Computed values

AlIn2P3 (space group Cc) was studied in GGA-PBEsol, where its hole mass (harmonic mean over directions) equals 0.272 m_e.

MoWS4 (space group P-6m2) was studied in LDA, where its hole mass (harmonic mean over directions) equals 0.707 m_e.